Computed values

With DFT-PBE, we obtain for MgCdZnS3 [P3m1] (remark: without LO-TO splitting) a highest phonon wavenumber at q = 0 (without LO–TO splitting) of 358 cm⁻¹.
With rev-vdW-DF2, we obtain for ordered WS1.5Se0.5 [Pmm2] (under uniaxial strain of +2% in the [001] direction, other dimensions fixed) a calculated lowest direct band-gap energy E_dir of 1.241 eV.